1. FeNi₂CuN (space group P4/mmm, tetragonal): DFT (r2SCAN) logarithmic volume derivative of the magnetic moment 0.65, bulk modulus 203 GPa